Calculated properties

Hg2Zn3S4Se (R3m) (on the lattice of Cd2Zn3S4Se) was studied in hybrid DFT (HSE06), where its calculated band gap Eg equals 1.35 eV.
Within GW (G0W0 from r²SCAN), Fe₂SrS₄ (I4/m, #87) (on the lattice of BaFe2S4) is found to have a calculated band gap Eg of 2.68 eV.